{"formula": "TaFeIr2", "sg": "P4/mmm", "xc": "r2SCAN with spin–orbit coupling", "anisotropy constant K [MJ/m³]": 5.83, "magnetic anisotropy energy (MAE) [meV per magnetic atom]": 2.1}
{"formula": "NiPd6Au2", "sg": "C2/m", "xc": "r2SCAN with spin–orbit coupling", "anisotropy constant K [MJ/m³]": 0.22, "magnetic anisotropy energy (MAE) [meV per magnetic atom]": 0.18, "anisotropy field [T]": 2.5, "dimensionless magnetic hardness (κ)": 2.36, "theoretical maximum energy product [kJ/m³]": 10}
{"formula": "FePd6Pt5", "sg": "Immm", "xc": "r2SCAN with spin–orbit coupling", "anisotropy constant K [MJ/m³]": 0.27, "magnetic anisotropy energy (MAE) [meV per magnetic atom]": 0.30}
{"formula": "Fe", "sg": "P63/mmc", "xc": "r2SCAN with spin–orbit coupling", "anisotropy constant K [MJ/m³]": -0.28, "magnetic anisotropy energy (MAE) [meV per magnetic atom]": -0.021, "measured": "Fe (Im-3m): magnetic anisotropy constant 0.0481 MJ/m³ (273 K, torque)"}
{"formula": "FeCo2GaN", "sg": "P4/mmm", "xc": "r2SCAN with spin–orbit coupling", "anisotropy constant K [MJ/m³]": -0.59, "magnetic anisotropy energy (MAE) [meV per magnetic atom]": -0.064}
{"formula": "CrRu5Ga4", "sg": "P4/mmm", "xc": "r2SCAN with spin–orbit coupling", "anisotropy constant K [MJ/m³]": 0.74, "magnetic anisotropy energy (MAE) [meV per magnetic atom]": 0.61}
{"formula": "Fe2Ru2Ir5", "sg": "C2/m", "xc": "r2SCAN with spin–orbit coupling", "anisotropy constant K [MJ/m³]": 1.65, "magnetic anisotropy energy (MAE) [meV per magnetic atom]": 0.63}
{"formula": "ZrTaCo2", "sg": "P21/m", "xc": "r2SCAN with spin–orbit coupling", "anisotropy constant K [MJ/m³]": 0.065, "magnetic anisotropy energy (MAE) [meV per magnetic atom]": 0.012}